DFT results

Compound & Space group & Case & Theory & Remark & Result \\
\hline
Mg$_{2}$GeO$_{4}$(0 0 1) surface & Fddd & film thickness 10.8 Å & r²SCAN+D3(BJ)-ATM & - & electron affinity (EA) 3.4 eV \\
Li$_{3}$RhH$_{4}$ & Cmcm & neutral Li$_{i}$ center, 48-atom supercell, elemental reference states & vdW-DF & doubtful: it includes the strain energy of another functional's geometry & defect formation enthalpy ΔH$_{f}$ 0.2 eV \\
6H hexagonal perovskite Ba$_{3}$SrTa$_{2}$O$_{9}$ & - & neutral V$_{Ba}$ center (12-fold site), 30-atom supercell & DFT-PBEsol & - & net μ$_{spin}$ per cell 2 Bohr magnetons; largest local spin magnetic moment μ$_{spin}$ 0.265 Bohr magnetons \\
V$_{16}$CdIr$_{15}$ & I4/mmm & - & DFT-HSE06 & - & N(E) within ~0.4 eV of E$_{F}$ 0.609 states/eV per atom \\